Within PBEsol+DMFT, CuNiAsO [P4/nmm] (on the lattice of PdCuAsO) is found to have a maximum dynamically screened moment of a d shell in the paramagnetic state of 0.446 μ_B, a largest instantaneous d-shell magnetic moment of 1.046 μ_B and a quasiparticle mass enhancement of 2.184.